crystal; symmetry; system; theory; remark; result; experiment
wurtzite boron nitride; -; -2% isotropic strain within the (11-20) plane; GGA-PBEsol; -; "lattice constant a 2.508 Å; lattice constant c 4.121 Å; density 3.628 g/cm³; mean distance to the nearest neighbour 1.534 Å; shortest distance from B to its first shell of neighbours 1.534 Å; longest distance from B to its first shell of neighbours 1.551 Å"; "unstrained BN (wurtzite (B4), P63mc): a = 2.55, c = 4.215 Å (X-ray powder diffraction); unstrained BN (wurtzite, P63mc): density 3.49 g/cm³ (296 K)"
PdNi3Ge4; Pm; -2% uniaxial strain along [100]; GGA-PBEsol; -; volume 14 Å³ per atom; -
YMn2O4; R-3m, rhombohedral; -; PBE+U; -; "density of states within about 0.4 eV of the Fermi level 0.233 states/eV per atom; spin polarisation near the Fermi level 100 %; largest spin moment on one atom 4.584 μB"; -
Ge3Si; P3m1, trigonal; under uniaxial strain of -0.5% in the [0001] direction; GFN1-xTB (tight binding); without LO-TO splitting; top optical phonon 325 cm⁻¹; -